Simulation summary

pristine W(110), pentakis(dimethylamido)tantalum adsorbed, 1.13 nm² cell; RPBE//r2SCAN+rVV10 (remark: not checked against measurements; the adsorbed molecule has a nearly broken bond); molecular ΔE$_{ads}$ (negative for binding): 1.70 eV
SiOCH model surface of methylated a-SiO$_{2}$ (2.8 Si-CH$_{3}$/nm², 1.4 OH/nm²), (1,3-cyclohexadiene)(p-cymene)ruthenium adsorbed on a full inhibitor layer of acetic acid (bound by AcOH + OH* → C2H3O2* + H2O; 0.7 per nm²), 1.45 nm² cell; HSE06-D3(BJ)//r2SCAN+rVV10 (remark: not checked against measurements; one patch of a glass that a learned potential made; the slab may have a lower form); molecular ΔE$_{ads}$ (negative for binding): -0.89 eV
bare TiN(100), H2O adsorbed on a full inhibitor layer of aniline (bound by aniline → C6H6N* + ½ H2; 4.5 per nm²), 1.78 nm² cell; optB88-vdW//r2SCAN+rVV10 (remark: r2SCAN+rVV10 missed its lab check on layers' densities and losses); molecular ΔE$_{ads}$ (negative for binding): -1.17 eV
β-Si3N4(0001) with 6.0 OH and 6.0 NH per nm², carrying the product of O-H* + Ru(EtCp)2 → O-Ru(EtCp)* + EtCpH, H2 adsorbed, 1.50 nm² cell; ωB97M-V//r2SCAN+rVV10 (remark: not checked against measurements; includes a rearrangement of the surface; the slab has a lower form); molecular ΔE$_{ads}$ (negative for binding): -0.41 eV
amorphous HfO2 with 6.7 OH per nm², pentanenitrile adsorbed, 1.19 nm² cell; rev-vdW-DF2//r2SCAN+rVV10 (remark: not checked against measurements; one patch of a glass that a learned potential made); molecular ΔE$_{ads}$ (negative for binding): -0.97 eV
bare C54-TiSi2(001), tetrakis(dimethylamido)hafnium adsorbed on a full inhibitor layer of butanethiol (bound by BuSH → C4H9S* + H*; 5.1 per nm²), less one molecule per cell,, 1.57 nm² cell; r2SCAN+rVV10 (remark: not checked against measurements; includes a rearrangement of the surface; the slab has a lower form); molecular ΔE$_{ads}$ (negative for binding): -0.69 eV
pristine Ru(0001), tricarbonyl(1,3-cyclohexadiene)ruthenium adsorbed on a full inhibitor layer of ethanol (bound by EtOH → C2H5O* + ½ H2; 5.7 per nm²), 1.57 nm² cell; optB88-vdW//r2SCAN+rVV10 (remark: not checked against measurements; it binds more strongly between the inhibitors); molecular ΔE$_{ads}$ (negative for binding): -0.61 eV
AlN(0001) fully covered by NH$_{2}$ and NH$_{3}$ in a 3:1 ratio, one per top Al site, trichloro(cyclopentadienyl)hafnium adsorbed, 1.00 nm² cell; rev-vdW-DF2//r2SCAN+rVV10 (remark: not checked against measurements; the polar slab has an unscreened field); molecular ΔE$_{ads}$ (negative for binding): -0.56 eV